Computed values

At the r2SCAN level, Li diffusion via vacancies in hexagonal niobium nitride [P-6m2, hexagonal] (on Nb's site, paired with a vacancy of Nb) (remark: not checked against measurements) shows a binding energy of the solute–vacancy pair (positive values mean binding) of 0.55 eV.